Computed values

Calculations on orthorhombic Sr2CuO3 (Immm, orthorhombic) (ε_[010] = +0.75%, uniaxial) with SevenNet-0 (machine-learned potential) yield an energy relative to the unstrained cell of 0.347 meV/atom and a uniaxial stress, positive in tension of 0.991 GPa.

With DFT (PBE), we obtain for Zr3HfO8 (P-4m2) (+2.25% biaxial strain in the (001) plane) an energy relative to the unstrained cell of 18.95 meV/atom and a mean in-plane stress, positive in tension of 11.44 GPa.

With MACE-MPA-0 (machine-learned potential), we obtain for Mg2SnS4 (Pnma) (+2.4% uniaxial strain along [010], other dimensions held) an energy relative to the unstrained cell of 3.113 meV/atom and a uniaxial stress, positive in tension of 1.818 GPa.

With PET-MAD-S 1.6 (machine-learned potential), we obtain for monoclinic MgZnO2 (Cm, monoclinic) ([100], [010] shear strain component = +1.5%) an energy relative to the unstrained cell of 0.424 meV/atom and a shear stress of 0.719 GPa.

Calculations on MoPt2-type VPt2 (Immm) (+1.2% biaxial strain in the (100) plane) with PET-OMat-S (machine-learned potential) yield an energy relative to the unstrained cell of 5.637 meV/atom and a mean in-plane stress, positive in tension of 5.083 GPa.

With DFT (PBE), we obtain for Y2GeSiO7 (Cm) (-1.5% uniaxial strain along [001], other dimensions held) an energy relative to the unstrained cell of 1.949 meV/atom and a uniaxial stress, positive in tension of -2.641 GPa.

With PET-OMAD-S (machine-learned potential), we obtain for orthorhombic In2VPO8 (Amm2, orthorhombic) (+1.2% isotropic strain within the (001) plane) an energy relative to the unstrained cell of 2.294 meV/atom and a mean in-plane stress, positive in tension of 2.336 GPa.

Calculations on orthorhombic TaWMo (Fmm2, orthorhombic) (+1.5% isotropic strain within the (001) plane) with EAM (force field) yield an energy relative to the unstrained cell of 9.416 meV/atom and a mean in-plane stress, positive in tension of 5.954 GPa.

Calculations on trigonal Pb6S5Se (P-3m1, trigonal) (+3% isotropic strain within the (0001) plane) with CHGNet 0.3.0 (machine-learned potential) yield an energy relative to the unstrained cell of 4.184 meV/atom and a mean in-plane stress, positive in tension of 0.795 GPa.

With PET-OMat-S (machine-learned potential), we obtain for orthorhombic SnGeSc2Sb2S8 (C222, orthorhombic) (+4.5% isotropic strain within the (001) plane) an energy relative to the unstrained cell of 23.90 meV/atom and a mean in-plane stress, positive in tension of 3.486 GPa.

With LCBOP (force field), we obtain for lonsdaleite (C) (+2% isotropic strain within the (0001) plane) an energy relative to the unstrained cell of 16.94 meV/atom and a mean in-plane stress, positive in tension of 22.97 GPa.

Calculations on orthorhombic ZrGeTe4 (Cmc2_1, orthorhombic) (ε_[001] = -1.2%, uniaxial) with r2SCAN+D3(BJ) yield an energy relative to the unstrained cell of 0.946 meV/atom and a uniaxial stress, positive in tension of -0.830 GPa.

With CHGNet 0.3.0 (machine-learned potential), we obtain for hexagonal ScInO3 (P6_3/mmc, hexagonal) (+1.5% isotropic strain within the (10-10) plane) an energy relative to the unstrained cell of 2.947 meV/atom and a mean in-plane stress, positive in tension of 2.417 GPa.

With DFT (PBE), we obtain for chalcopyrite LiInTe2 (I-42d) (+4.5% biaxial strain in the (001) plane, other dimensions held) an energy relative to the unstrained cell of 18.12 meV/atom and a mean in-plane stress, positive in tension of 1.832 GPa.

Calculations on monoclinic W2GeSi3 (C2/m, monoclinic) (ε_[100] = +1.5%, uniaxial) with SevenNet-0 (machine-learned potential) yield an energy relative to the unstrained cell of 1.661 meV/atom and a uniaxial stress, positive in tension of 2.535 GPa.

Calculations on orthorhombic HfSnGe2O8 (Cmm2, orthorhombic) (+0.75% isotropic strain within the (001) plane) with MACE-MPA-0+D3(BJ) (machine-learned potential) yield an energy relative to the unstrained cell of 1.202 meV/atom and a mean in-plane stress, positive in tension of 2.307 GPa.

With r2SCAN meta-GGA, we obtain for tetragonal BaYCu2O5 (P4/mmm, tetragonal) (under biaxial strain of -2.25% in the (001) plane, other dimensions fixed) (remark: doubtful) an energy relative to the unstrained cell of 18.77 meV/atom.

With CHGNet 0.3.0 (machine-learned potential), we obtain for monoclinic In3GaN4 (Cm, monoclinic) (+1.2% isotropic strain within the (001) plane) an energy relative to the unstrained cell of 1.605 meV/atom and a mean in-plane stress, positive in tension of 1.404 GPa.

With MACE-MPA-0 (machine-learned potential), we obtain for monoclinic GeSi3O8 (C2, monoclinic) (under biaxial strain of +1% in the (001) plane, other dimensions fixed) an energy relative to the unstrained cell of 0.557 meV/atom and a mean in-plane stress, positive in tension of 0.566 GPa.

Calculations on Zn2SSe (P3m1) (+1% biaxial strain in the (0001) plane, other dimensions held) with PET-OMAD-S (machine-learned potential) yield an energy relative to the unstrained cell of 2.108 meV/atom and a mean in-plane stress, positive in tension of 1.576 GPa.

Calculations on orthorhombic Pb3SSe2 (Immm, orthorhombic) (-1.2% isotropic strain within the (001) plane) with SevenNet-0 (machine-learned potential) yield an energy relative to the unstrained cell of 1.966 meV/atom and a mean in-plane stress, positive in tension of -0.918 GPa.

With PET-OMat-S (machine-learned potential), we obtain for tetragonal Pb3SnSe4 (P4/mmm, tetragonal) (ε_[110] = +1.6%, uniaxial) an energy relative to the unstrained cell of 2.275 meV/atom and a uniaxial stress, positive in tension of 1.507 GPa.

Calculations on tetragonal CoNi2Si6 (I4/mmm, tetragonal) ([001], [100] shear strain component = +6.75%) with PET-OMAD-S (machine-learned potential) yield an energy relative to the unstrained cell of 15.66 meV/atom and a shear stress of 5.805 GPa.

With DFT (PBEsol), we obtain for orthorhombic FePtNi2 (Pmma, orthorhombic) (+3% isotropic strain within the (100) plane) (remark: doubtful) an energy relative to the unstrained cell of 26.78 meV/atom.